{"formula": "Hf3Pt", "sg": "Cmcm", "xc": "r²SCAN+rVV10", "DOS within ~0.2 eV of E_F [states/eV per atom]": 1.033}
{"formula": "In3GaNSb3", "sg": "Pm", "xc": "HSE06", "DOS within ~0.2 eV of E_F [states/eV per atom]": 0.079}
{"formula": "NbCo3", "sg": "Fm-3m", "case": "on the lattice of NbCu3", "xc": "SCAN", "DOS within ~0.2 eV of E_F [states/eV per atom]": 0.860, "mean Fermi velocity ⟨v_F⟩ [10⁵ m/s]": 2.782, "spin polarisation near the Fermi level [%]": -23.92, "maximum local spin moment [μB]": 1.993}
{"formula": "Nb2TaVGe2", "sg": "Immm", "case": "on the lattice of Zr2TaVGe2", "xc": "optB88-vdW", "DOS within ~0.2 eV of E_F [states/eV per atom]": 0.708}
{"formula": "Ti3PO2", "sg": "P-3m1", "xc": "r²SCAN+rVV10", "DOS within ~0.2 eV of E_F [states/eV per atom]": 0.702}
{"formula": "Ta2WGe2", "sg": "P4/mbm", "xc": "HSEsol", "DOS within ~0.2 eV of E_F [states/eV per atom]": 0.394}
{"formula": "corundum-type Ti2O3", "sg": "R-3c", "case": "+1.5% uniaxial strain along [1-100]", "xc": "GFN1-xTB (tight binding)", "DOS within ~0.2 eV of E_F [states/eV per atom]": 1.892, "strain energy per atom [meV/atom]": 1.122, "uniaxial stress (+ tensile, − compressive) [GPa]": 2.457}
{"formula": "Hf2TiMoN2", "sg": "Amm2", "xc": "r²SCAN+rVV10", "DOS within ~0.2 eV of E_F [states/eV per atom]": 0.483}
{"formula": "TiSe2", "sg": "R-3m", "case": "at 4 GPa", "xc": "GAM", "DOS within ~0.2 eV of E_F [states/eV per atom]": 0.365, "mean Fermi velocity ⟨v_F⟩ [10⁵ m/s]": 4.134}
{"formula": "SrMg2InGe", "sg": "I4mm", "case": "at 4.5 GPa", "xc": "optB88-vdW", "DOS within ~0.2 eV of E_F [states/eV per atom]": 0.250}
{"formula": "Cu2PbS2Te", "sg": "Imm2", "case": "at 1 GPa", "xc": "PBEsol", "DOS within ~0.2 eV of E_F [states/eV per atom]": 0.718}
{"formula": "ZrTaPt8", "sg": "Cmmm", "xc": "PBEsol", "DOS within ~0.2 eV of E_F [states/eV per atom]": 1.047}
{"formula": "ScCdIn2", "sg": "P4/mmm", "case": "on the lattice of ScZnIn2", "xc": "PBEsol", "DOS within ~0.2 eV of E_F [states/eV per atom]": 0.332, "mean Fermi velocity ⟨v_F⟩ [10⁵ m/s]": 7.522}
{"formula": "WNb5Al2", "sg": "P-4m2", "xc": "r²SCAN+D3(BJ)", "DOS within ~0.2 eV of E_F [states/eV per atom]": 1.180}
{"formula": "VNb5Sn2", "sg": "P-4m2", "case": "-0.8% biaxial strain in the (100) plane", "xc": "PBEsol", "remark": "doubtful: the cells may differ in a second way, such as a distortion that only some of them made, so their differences needn't come from the stated change", "DOS within ~0.2 eV of E_F [states/eV per atom]": 1.364, "strain energy per atom [meV/atom]": -0.945, "average in-plane stress (σ_xx + σ_yy)/2 (tensile > 0) [GPa]": -0.748}
{"formula": "Ti2AlC MAX phase", "sg": "P63/mmc", "case": "-3% uniaxial strain along [1-100]", "xc": "PBEsol", "DOS within ~0.2 eV of E_F [states/eV per atom]": 0.359, "strain energy per atom [meV/atom]": 12.11, "uniaxial stress (+ tensile, − compressive) [GPa]": -9.399}
{"formula": "Ag2CeN2", "sg": "P-3m1", "case": "+1.2% biaxial strain in the (0001) plane", "xc": "r2SCAN", "DOS within ~0.2 eV of E_F [states/eV per atom]": 0.078, "strain energy per atom [meV/atom]": 2.230, "average in-plane stress (σ_xx + σ_yy)/2 (tensile > 0) [GPa]": 2.248}
{"formula": "HfSnTe4", "sg": "C2/m", "xc": "rev-vdW-DF2", "remark": "doubtful", "DOS within ~0.2 eV of E_F [states/eV per atom]": 0.433}
{"formula": "Pd5PbAs", "sg": "P4/mmm", "case": "on the lattice of Pd5PbP", "xc": "PBEsol", "DOS within ~0.2 eV of E_F [states/eV per atom]": 0.413}
{"formula": "Zr3Ti3Sn2Si", "sg": "P-62m", "xc": "PBEsol", "DOS within ~0.2 eV of E_F [states/eV per atom]": 0.539, "Hill-averaged shear modulus G_H [GPa]": 69.79, "modulus of elasticity (Hill average) [GPa]": 176.6, "C11 [GPa]": 218.4, "C12 [GPa]": 74.76, "C13 [GPa]": 95.79}
{"formula": "PdNiIn2Bi", "sg": "P3m1", "case": "+1.5% biaxial strain in the (10-10) plane", "xc": "PBEsol", "DOS within ~0.2 eV of E_F [states/eV per atom]": 0.491, "average in-plane stress (σ_xx + σ_yy)/2 (tensile > 0) [GPa]": 1.207}
{"formula": "Bi2Te3-type In2Te3", "case": "at 2 GPa", "xc": "HSE06+D3(BJ)", "DOS within ~0.2 eV of E_F [states/eV per atom]": 0.166}
{"formula": "HfPo", "sg": "P63/mmc", "xc": "N12", "remark": "doubtful: the average over energy may be far from the value at the Fermi level itself, and can even change the other way", "DOS within ~0.2 eV of E_F [states/eV per atom]": 0.512}
{"formula": "TaCoPd6", "sg": "P-6m2", "case": "on the lattice of TaNbPd6", "xc": "PBEsol", "DOS within ~0.2 eV of E_F [states/eV per atom]": 0.843, "spin polarisation near the Fermi level [%]": -55.31, "maximum local spin moment [μB]": 2.138}